{"compound": "heterostructure of SiO₂ on 4H-SiC with (11̄00) substrate orientation", "system": "Si atom (bonded to 3 C at 1.89 to 1.97 Å and 1 Si at 2.59 Å; 1.9 Å from the defect's centre; 1.9 Å into the 4H-SiC from the interface) at a C vacancy (charge -2; 3.7 Å into the 4H-SiC from the interface) in a stack", "method": "HSE06 ΔSCF", "remark": "atoms' shifts narrowly missed their lab check; one small model of the interface; the frozen core made Si's shifts 12% too large in test molecules", "core-level Si 2p binding-energy shift (relative to the mean line inside the 4H-SiC without the defect) [eV]": -1.92}
{"compound": "GaAlSb2", "space_group": "P-4m2", "system": "interstitial C, an ordered alloy, with the pure elements as reservoirs", "method": "rev-vdW-DF2 with HSE06 band edges", "remark": "a lower state may be missing; not checked against measurements", "formation energy with Fermi level in mid gap [eV]": 3.95, "most stable charge with Fermi level in mid gap [e]": -1}
{"compound": "amorphous GeS2", "system": "reaction S-S + HBr → S-Br + H-S of one molecule with one S-S bond, at one 2.06 Å bond picked as typical, with the attacked S bonded to 1 S and 1 Ge, and the leaving S to 1 S and 1 Ge at an angle of 94° to the bond", "method": "rev-vdW-DF2 on r2SCAN+rVV10 geometries", "remark": "not checked against measurements; a learned potential made the glass", "energy of the molecule beside the bond before it reacts (relative to the free gas and the empty glass) [eV]": -0.42}
{"compound": "interstitial O near the a-SiO₂/a-InGaZnO₄ interface (model 2)", "system": "0.4 Å from interface 2 on the amorphous SiO₂ side, bonded to 2 O when charged +2 and to 1 Si + 2 Zn when charged -2, EF at the valence-band top of amorphous InGaZnO₄, relative to molecular O₂", "method": "HSE", "remark": "one site in one model; the defect moves or rebonds away from this site; not converged with the cell's size; not checked against measurements", "formation energy (charge -2) [eV]": 4.76}
{"compound": "amorphous Ga-Zn oxide (Ga:Zn = 1:1)", "system": "Zn atom (bonded to 4 O at 1.92 to 2.03 Å), defect-free, quenched sample 6", "method": "LAK on r2SCAN geometries", "remark": "such values missed their lab check; a learned potential made the glass", "quadrupole coupling C_Q of ⁶⁷Zn [MHz]": 24.9}
{"compound": "the reaction HCl* + O* → OH* + Cl* on Si-terminated PtSi(011) (axes b < a < c)", "method": "r2SCAN+rVV10//rev-vdW-DF2", "remark": "the same calculation in rev-vdW-DF2 missed its lab check; the surface itself rearranges", "activation barrier from the separately adsorbed reactants [eV]": 0.33}
{"compound": "H-saturated Si(100)-2×1 (two H per dimer, one on each Si)", "system": "reaction Si-H* + GeBr4 → Si-GeBr3* + HBr (ligand exchange on a hydrogen-ended surface), simulation cell of area 1.18 nm²", "method": "r2SCAN+rVV10", "remark": "not checked against measurements", "adsorption energy before reaction (negative if bound) [eV]": -0.39, "reaction energy (from the separated reactants to the separated products) [eV]": -0.19, "reaction energy (from the separated reactants to the adsorbed products, before desorption) [eV]": -0.37, "desorption energy of the gaseous product [eV]": 0.18}
{"compound": "monoclinic HfO₂", "space_group": "P2₁/c", "system": "Ti–S complex (Ti_{Hf}–S_{O}), energetically preferred configuration in each charge state", "method": "HSE", "remark": "the supercell may bias an open shell's anisotropy; its two charges lie on unlike sites or axes; not checked against measurements", "transition level above the valence band top at a hydrostatic volume change of -1.5% (-1/-2) [eV]": 5.222, "transition level above the valence band top at a hydrostatic volume change of +1.5% (-1/-2) [eV]": 5.271, "transition level above the valence band top at -2% biaxial strain in the (001) plane (-1/-2) [eV]": 5.538, "transition level above the valence band top at +2% biaxial strain in the (001) plane (-1/-2) [eV]": 5.016, "transition level above the valence band top at -1% strain under uniaxial stress along [100] (-1/-2) [eV]": 5.277, "transition level above the valence band top at +1% strain under uniaxial stress along [100] (-1/-2) [eV]": 5.200}